Calculated properties

| crystal | symmetry | system | experiment | theory | remark | calculated bandgap [eV] |
|---|---|---|---|---|---|---|
| Ti2N | I41/amd | (001) surface, 10.9 Å film | - | RPBE | - | 0.00 |
| ORb2(10-11) surface | R-3m | 18.2 Å film | - | PBE | - | 0.27 |
| GaSeTeTl | R3m | free-standing 2D crystal, 1 layer | - | rev-vdW-DF2 | - | 1.20 |
| In6As3SbP2 | P31m | (10-10) surface, 12.9 Å film | - | AM05 | - | 0.99 |
| L12 NiAu3 | Pm-3m | - | - | PBEsol | - | 0.00 |
| C2GeSi | P4/mmm | - | - | PW91 | - | 0.00 |
| AsGa(110) surface | - | 12.2 Å film | bulk AsGa (sphalerite, F-43m): band gap 1.43 eV (at Γ) | HSE06@PBE | - | 1.41 |
| LiO3Ta | Cmcm | - | LiO3Ta (R3c): band gap 4.6 eV | PBE | - | 3.62 |
| beta-Ge3N4 | - | - | - | PBEsol | - | 2.09 |
| triclinic P4Ru | - | - | band gap 0.64 eV (h, triclinic, powder, 400 to 550 K, thermal gap, twice the resistivity activation energy, resistivity vs temperature) | PBE0@PBE | - | 2.55 |
| SnGeO4 | Pmmm | - | - | WC | - | 0.53 |
| Au4LuSc3Sn4 | P-43m | - | - | PBE | doubtful: the gap is so narrow that the bands may be crossed or inverted | 0.14 |